Simulation summary

When the reaction H* + H* → H2(g) (recombinative desorption) at the two atoms of one dimer (Si-H and Si-H) on H-covered Si(001)-2×1, with one C atom just under the site (2.36 nm² cell) is calculated with r2SCAN+rVV10, the H-H distance at the transition state (a bond that the reaction forms) is 0.95 Å, the Si-H distance at the transition state (a bond that the reaction breaks, shorter of two) is 1.70 Å, the Si-H distance at the transition state (a bond that the reaction breaks, longer of two) is 2.11 Å and the lower bound on the transition state's imaginary frequency is 796 cm-1. We ran r2SCAN+rVV10 on the reaction O-H* + SiH4 → O-SiH3* + H2 (first ligand exchange) on amorphous SiO2 with a surface OH concentration of 4.1 per nm² (slab model with a 1.45 nm² lateral cell) (remark: one patch of a glass that a learned potential made) and found that its H-H distance at the transition state (a bond that the reaction forms) is 1.03 Å, its Si-O distance at the transition state (a bond that the reaction forms) is 1.83 Å, its H-O distance at the transition state (a bond that the reaction forms) is 1.37 Å, its O-H distance at the transition state (a bond that the reaction breaks, shorter of two) is 1.09 Å, its O-H distance at the transition state (a bond that the reaction breaks, longer of two) is 1.19 Å and its Si-H distance at the transition state (a bond that the reaction breaks) is 1.71 Å. We ran r2SCAN+rVV10 on the reaction GeH3* + H* → GeH2* + H2(g) (elimination from an adsorbed fragment; the group's H leaves with the other site's H) at two bonded surface atoms (Ge-GeH3 and Ge-H) on H-covered Si(110) surface, apart from the reacting sites (slab model with a 1.25 nm² lateral cell) and found that its H-H distance at the transition state (a bond that the reaction forms) is 0.81 Å, its Ge-H distance at the transition state (a bond that the reaction breaks, shorter of two) is 2.16 Å, its Ge-H distance at the transition state (a bond that the reaction breaks, longer of two) is 2.29 Å and its lower bound on the transition state's imaginary frequency is 163 cm-1. When the reaction H* + H* → H2(g) (recombinative desorption) at two neighbouring rebonded atoms at a step's foot (Si-H and Si-H) on H-covered Si(001)-2×1 with rebonded SB steps (slab model with a 4.73 nm² lateral cell) is calculated with r2SCAN+rVV10, the H-H distance at the transition state (a bond that the reaction forms) is 0.79 Å, the Si-H distance at the transition state (a bond that the reaction breaks, shorter of two) is 2.31 Å, the Si-H distance at the transition state (a bond that the reaction breaks, longer of two) is 2.31 Å and the lower bound on the transition state's imaginary frequency is 303 cm-1.